crystal; space group; case; functional; remark; result
In2O3:Bi (Ia-3, 6.25% of In sites, [Bi] = 1.9×10²¹ cm⁻³); -; periodically repeated neutral dopants, site with 6 O neighbors and point symmetry -3, r2SCAN lattice constants of the pristine host, no SOC; LAK on r2SCAN geometries; "not checked against measurements; another form is close in energy, and other methods may prefer it"; "computed mean height above the valence band edge of the impurity band in the forbidden gap 1.02 eV; computed lower edge of the impurity band (IB) in the bandgap relative to EV 0.59 eV; computed upper edge of the in-gap impurity band relative to the VBM 1.11 eV; electron filling of the in-gap dopant band 100 %; degree of localisation on Bi of the impurity band in the gap 24 %; in-gap IB weight on the NN atoms of Bi 60 %"
α-quartz germania; -; Y-vacancy pair (Y_Ge–Vac_O), charge 0, spin 1/2, about C1 symmetry, nucleus: Ge with 3 O at 1.77 to 1.82 Å, with the most spin; r2SCAN on HSE06 geometries; this charge is never the stable one; "⁷³Ge quadrupolar coupling constant 24.7 MHz; N↑ − N↓ in the atom's Voronoi cell 0.511 electrons"
Zn_Al point defect close to the interface of amorphous Al2O3 on amorphous In3GaZn2O8; -; a-Al2O3 side, 1.2 Å from interface 2, site with 4 O nearest neighbors; HSE; "one site in one model; involves a charge at which the stack's own anions bond to each other; this method missed its lab check"; "defect level (+1/-1) above EV of a-In3GaZn2O8 0.77 eV; thermodynamic transition level (+1/-1), energy below the conduction band minimum of amorphous In3GaZn2O8 1.49 eV; defect level (+1/-1) above EV of a-Al2O3 1.23 eV; thermodynamic transition level (+1/-1), energy below the conduction band minimum of amorphous Al2O3 4.21 eV"
zinc-blende GaAs; F-43m; S on As's site next to a vacancy of Ga, in its lowest form at each charge; HSE; the spin is unsure; "thermodynamic transition level ε(0/-1) relative to the valence band maximum at a hydrostatic volumetric strain of -1.5% 0.261 eV; thermodynamic transition level ε(0/-1) relative to the valence band maximum at a hydrostatic volumetric strain of +1.5% 0.277 eV; charge transition level ε(0/-1) relative to the VBM at +2% biaxial strain in the (001) plane, most favorable defect orientation 0.138 eV; defect level E(0/-1) − Ev in the most stable orientation, uniaxially stressed along [110] to -1% strain 0.201 eV; defect level E(0/-1) − Ev in the most stable orientation, uniaxially stressed along [110] to +1% strain 0.248 eV"
rutile SnO2; P42/mnm; Hg on Sn's site, charge +1, spin 1/2, about C2h symmetry, nucleus: O with 1 Hg at 2.05 Å and 2 Sn at 2.09 to 2.13 Å, 2.65 Å from the atom with the most spin, mean of 2 alike; PBEsol on HSE06 geometries; -; "isotropic ¹⁷O HFCC -7.36 MHz; ¹⁷O dipolar hyperfine coupling T (A∥ = a_iso + 2T) -7.18 MHz; N↑ − N↓ in the atom's Voronoi cell 0.041 electrons"
Al-doped monoclinic ZrO2 (P21/c) with 12.5% of the cation sites substituted and charge-compensating vacancies on 3.12% of the O sites, the dopants filling adjacent cation planes one after another, normal to the a axis of the polar phase; -; unstrained Zr28Al4O62 supercell; HSE06 on r2SCAN+rVV10 geometries; "not checked against measurements; the polar phase is strongly distorted"; E − E_Pca2_1 -71.0 meV per formula unit
Ru(0001), with a full layer of H in fcc hollows; -; "Ru atom (in a molecule with no bond to the surface; bonded to 10 C) of intact adsorbed Ru(EtCp)2, coverage 0.99 per nm²"; r2SCAN on r2SCAN+rVV10 geometries; a charge-transfer final state, so the main line may lie higher; "final-state Bader charge of Ru, including the core-hole charge 0.36 e; gain in QTAIM electron population of the adsorbate due to the core hole (exaggerates the charge transfer) 0.41"
the transition state of the gas-phase protolysis SiHCl2I + HI → SiCl2I2 + H2; -; singlet path; ωB97X-D3(BJ); -; "breaking silicon–hydrogen bond distance 1.67 Å; Mayer bond index of the breaking Si···H bond 0.44; breaking hydrogen–iodine bond distance 2.02 Å; Mayer bond index of the breaking H···I bond 0.30; bond-forming Si···I distance 2.84 Å; Mayer bond order of the forming Si-I bond 0.64"
vacant C site near the interface of SiO2 on 4H-SiC(1-100); -; on the 4H-SiC side, 1.2 Å from interface 2, site with 4 Si nearest neighbors; HSE; "one site in one model; the carrier is trapped on other atoms nearby; involves a charge that breaks a bond of the interface's own; this method missed its lab check; includes rebonding"; mass-weighted displacement ΔQ between charge states 0 and -2 14.4 amu^½ Å
ruthenium(IV) oxide; No. 136; C trapped at a vacancy of Ru, C with 3 O neighbors, incl. vacancy formation, μ_C from diamond, μ_Ru from pure Ru; PBEsol on rescaled r2SCAN geometries; "not checked against measurements; run without spin, though r2SCAN would give the crystal moments"; solution energy E_sol excluding zero-point energy 2.01 eV
ordered Hf0.5Zr0.5O2; No. 7; Al-Al pair (Al_Hf–Al_Hf), polar orthorhombic phase, Hf and Zr in alternate (001) planes, charge -1, spin 1/2, about C1 symmetry, nucleus: O with 1 Al at 1.86 Å and 1 Zr at 2.22 Å, with the most spin; HSE; this charge is never the stable one; Np↑ − Np↓ in the atom's PAW sphere 0.607 electrons
Br-terminated Si(100)-(2×1) (one Br per dimer atom); -; one impact of a neutral 50 eV Ar atom, incident at 30° from the normal, on a line that passes 1.79 Å from Br 2.1 Å above the top and 1.40 Å from Si at the top, slab at 0 K, depths below the host's highest atom, negative above it; r2SCAN molecular dynamics; one trajectory, not a mean; "projectile depth in the 26.7 fs snapshot -2.75 Å; projectile depth in the 31.2 fs snapshot -2.32 Å; projectile depth in the 47.9 fs snapshot -0.82 Å; projectile depth in the 192.5 fs snapshot -0.16 Å; projectile depth in the 322.7 fs snapshot -2.91 Å; projectile depth in the 418.1 fs snapshot -5.32 Å"
amorphous In-Ga-Zn oxide (In:Ga:Zn = 4:1:1); -; O atom (bonded to 1 In, 1 Ga and 1 Zn at 1.88 to 2.12 Å), defect-free, quenched sample 7; LAK on r2SCAN geometries; "such values missed their lab check; a learned potential made the glass"; ¹⁷O quadrupolar coupling constant C_Q 3.19 MHz
clean (10-10) surface of AlN; -; Cl atom (bonded to Cl, and to Al of the surface) of intact adsorbed Cl2, coverage 1.08 × 10¹⁴ cm⁻²; HSE06 ΔSCF on r2SCAN+rVV10 geometries; "its lab check passed, but had no case like this; at best metastable, as a reacted form is lower; less sure, as electrons probably drifted into a level that the hole pulls down"; Cl 2p3/2 core ionization energy (relative to the vacuum level of the surface with no adsorbate, calibrated using one experimental peak) 205.12 eV
NH2/NH-terminated β-Si3N4(10-10) (4.5 NH2/nm², 4.5 NH/nm²); -; "etch step (*N)2Si(OH)2 + H2O(g) → (*N)Si(OH)3 + *NH (H2O breaking the Si-N back bond, with a neighbouring group of the surface as the proton's relay; once the site has reacted with 1 H2O), A_cell = 1.32 nm²"; transition-state theory on HSE06-D3(BJ)//r2SCAN+rVV10 with a ωB97M-V cluster correction; r2SCAN+rVV10 missed its lab check on barriers; "log10 of the forward rate per vacant site (s⁻¹) from the gas at a reactant partial pressure of 1 Torr and 25 °C -20.9; log10 of the forward rate per vacant site (s⁻¹) from the gas at a reactant partial pressure of 1 Torr and 250 °C -10.9; log10 of the forward rate per vacant site (s⁻¹) from the gas at a reactant partial pressure of 1 Torr and 600 °C -5.5; log base 10 of the per-second reaction rate constant of the adsorbed species at 25 °C -20.1; log base 10 of the per-second reaction rate constant of the adsorbed species at 250 °C -6.2; log base 10 of the per-second reaction rate constant of the adsorbed species at 600 °C 1.2"
bare molybdenum (110) substrate; -; band of the C-H stretch of CH bonded to two C and Mo (2 modes per cell) at the reacting site after the step C5H5* → C5H4* + H* (earlier: Cp is adsorbed alone), 1.1 nm² per periodic cell; GGA-PBEsol; "not checked against measurements; the product may have lower forms"; per-cell infrared absorption intensity for light polarized normal to the surface 0.1 km/mol
beta-Ga2O3; C2/m; Be on Ga's site next to Ge on Ga's site, in its lowest form at each charge; DD-r2SCAN; not checked against measurements; "lowest eigenvalue of the elastic dipole tensor in charge state 0 (positive for lattice expansion) -12.5 eV; intermediate principal elastic dipole component, charge 0 (sign convention: positive = expansive) -11.8 eV; highest principal component of the elastic dipole tensor, P_max (charge state 0, positive for expansion of the host) -8.3 eV"
amorphous In-Ga-Zn oxide (In:Ga:Zn = 1:3:2); -; "O atom (bonded to 2 In and 1 Ga; to 2 In and 2 Ga without the defect; 3.58 Å from the defect) at interstitial H (charge -1; as H on metal; nearest metals Zn at 1.7 Å, Zn at 1.7 Å, Ga at 2.6 Å, Ga at 3.0 Å and Zn at 3.6 Å)"; r²SCAN; "such values missed their lab check; a learned potential made the glass; usually not the lowest form at this charge; the sign means little, as η is near 1"; "¹⁷O quadrupolar coupling constant C_Q 3.71 MHz; quadrupolar asymmetry parameter ηQ 0.94"
interstitial H in amorphous In-Sn-O with an In/Sn atomic ratio of 5/1; -; 155-atom cell, configuration 6; r²SCAN; "a learned potential made the glass; the activation energy is too high, to judge by measurements on In-Ga-Zn oxides"; activation energy for long-range migration out of the deepest trap site, charge +1 1.22 eV
GeS2 with an amorphous structure; -; reaction Ge-S + NH3 → Ge-NH2 + H-S of one molecule with one Ge-S bond, site selected for a low-lying product state, Ge–S distance 2.42 Å, first shell of 2 S for the attacked Ge and 2 Ge for the leaving S, Ge–S–Ge = 89°; rev-vdW-DF2 on r2SCAN+rVV10 geometries; "barely checked against measurements; a learned potential made the glass; probably about 0.2 eV too low, to judge by coupled cluster on molecules; the highest of 2 saddles; includes a lasting rearrangement of the glass"; E(TS) − E(free molecule) − E(empty glass) 0.44 eV
gallium(III) nitride; -; Ag in an interstitial position (Ag_i), charge +2, spin 1/2, about Cs symmetry, nucleus: Ga with 4 N at 1.85 to 2.11 Å, 1 Ag at 2.35 Å and 3 Ga at 2.58 to 2.67 Å, part of the defect, 3.54 Å from the atom with the most spin; HSE; the isotropic part lacks core polarization; "⁶⁹Ga A-tensor eigenvalue of least magnitude 12.9 MHz; intermediate-magnitude principal value of the ⁶⁹Ga hyperfine tensor 13.6 MHz; gallium-69 hyperfine parameter along the principal axis of strongest coupling 15.2 MHz"
gas-phase addition of N2H4 to CrO2Cl2 to form CrO(NH2NH)(OH)Cl2; -; -; ωB97M-V on a saddle from the learned potential OrbMol-v2; "not checked against measurements; DFT didn't confirm this saddle"; Eel(TS) − ΣE_el(isolated reactants) for the singlet path 40.8 kJ mol⁻¹
IGZO; No. 10; Li-Mg pair (Li_Zn–Mg_Zn), Ga and Zn ordered in rows, charge 0, spin 1/2, about C1 symmetry, nucleus: Ga with 4 O at 1.84 to 1.88 Å, 2.65 Å from the atom with the most spin; r2SCAN on HSE06 geometries; -; "⁶⁹Ga nuclear quadrupole coupling eQV_zz/h 11.0 MHz; N↑ − N↓ in the atom's Voronoi cell -0.005 electrons"
S_N at a two-Si-backed N dangling-bond site near the Si2N2O/Si(001) interface; -; z = 0.4 Å into amorphous Si2N2O, with z = 0 at interface 1; TASK; "one site in one model; one charge is only metastable; a nearby site is lower; a lower state of another sort isn't counted; includes a wider rearrangement of the stack; its depth differs with its charge; the same calculation in HSE06 missed its lab check"; (+1/0) charge transition level above the Si VBM -1.41 eV
breakdown of CH3OH* into CH3* and OH* on an Rh(211) surface carrying a preadsorbed Cl layer of 5.6 atoms per nm²; -; slab cell with a surface area of 1.07 nm²; harmonic transition-state theory on r2SCAN+rVV10//rev-vdW-DF2; "the same calculation in rev-vdW-DF2 missed its lab check on clean surfaces' barriers; the slab's lower magnetic state isn't used"; "log10 of the forward rate coefficient in s⁻¹ at 200 °C -7.3; log10 of the forward rate coefficient in s⁻¹ at 300 °C -3.9; log10 of the forward rate coefficient in s⁻¹ at 400 °C -1.4; log10 of the reverse rate constant in s⁻¹ at 300 °C, per site at unit coverages -2.8; common logarithm of the reaction probability per surface collision from the gas phase at 300 °C, layer blocking not included -12.6"
bare Ir(111); -; ordered monolayer of the alcohol C10H5F17O (R-OH → RO* + ½ H2, R = 1H,1H,2H,2H-perfluorodecyl), 3.14 molecules per nm², 2 per cell; rev-vdW-DF2; "not checked against measurements; a thicker slab probably binds a little more strongly"; "reaction energy per molecule relative to the uncoated surface and gas-phase molecules (negative = favorable) -0.62 eV; energy change per unit area on reaction of the gas with the uncoated surface (negative if energy is released) -2.0 eV/nm²"
hydrolysis of the B-O bond in B(OH)2-OSi(OH)3 (a borosilicate glass cluster model) by water in aqueous solution; -; 1 additional explicit water molecule(s), neat water, associative pathway; DLPNO-CCSD(T)/CBS//B3LYP-D4 plus ωB97M-V/SMD solvation; this method missed its lab check; "G_rel of the reactant complex (RC) at 25 °C, with the infinitely separated reactants set to zero 14.4 kJ mol⁻¹; G_rel of the 1st TS (forming B–O bond, 25 °C, zero at separated reactants) 45.4 kJ mol⁻¹; Gibbs free energy of the intermediate (adduct) relative to the separated reactants at 25 °C 44.6 kJ mol⁻¹; Gibbs free energy of TS2 (B–O bond cleavage with 2 H transfers) relative to the separated reactants at 25 °C 91.8 kJ mol⁻¹; ΔG(separated reactants → product complex) at 25 °C 18.9 kJ mol⁻¹"
In diffusion along the Σ11 symmetric tilt grain boundary of fcc Cu with boundary plane (113) and tilt axis [1-10]; -; -; RPBE; the same calculation in r2SCAN missed its lab check; "excess energy of In on a substitutional site over the most favorable In configuration there 0.00 eV; energy of the In_Cu–V_Cu pair relative to the most stable In state there 0.40 eV"
SiH2(SiH3)-H cluster (silicon model) with its Si-H bond oxidized by H2O2 and NH3 in aqueous solution; -; 3 further explicit H2O molecules, [etchant] 1 M, preassociated, alternative path, one-step oxidation pathway; ωB97M-V/C-PCM//B3LYP-D4; this method missed its lab check; Δ‡G at 25 °C (greatest increase from the reactants or any preceding local minimum) 122.5 kJ mol⁻¹
w-Zn0.67Mg0.33O with 8.33% La and 4.17% compensating vacancies on the cation sublattice; -; zero stress, single Zn26Mg16La4O48 SQS, homogeneous polarization switching via the nonpolar h-BN-like phase; r2SCAN+rVV10; includes an atom's hop to another site; "mean anion travel with respect to the cation sublattice 1.215 Å; effective charge per anion over the polarisation reversal path -2.01 e"
rearranged configuration of clean monoclinic ZrO2(001) after HCl adsorption at 8.4 molecules/nm²; -; removal of one surface atom as H2O(g), 1.07 nm² slab cell; rev-vdW-DF2//r2SCAN+rVV10; "not checked against measurements; a rebuilt layer, which a real surface needn't reach; an upper bound"; lowest removal energy found among the sites, with any ligands supplied by the surface 1.28 eV
HfF4(100) with a single extra HfF4 formula unit; -; ligand transfer F* + Sn(acac)2 → acac* + SnF(acac), which hands acac to the added Hf atom (originally bonded to 6 F), 1.52 nm² slab cell; ωB97M-V//r2SCAN+rVV10; not checked against measurements; "E(most strongly bound state found) − E(separated reactants) -3.17 eV; reaction energy from the deepest bound state found to the separated products 2.11 eV"